compound & symmetry & theory & result \\
\hline
Ag$_{3}$Ca$_{2}$Pb$_{3}$Y & P$\bar{6}$m2 & PBEsol & E$_{form}$ -0.41 eV atom⁻¹ \\
GePtS & Pmn2$_{1}$ & r2SCAN & average volume per atom 17.6 Å3/atom \\